First-principles data

We ran r²SCAN on the (01-11) surface plane of boron trioxide-I and found that its ionization potential (IP) is 8.48 eV.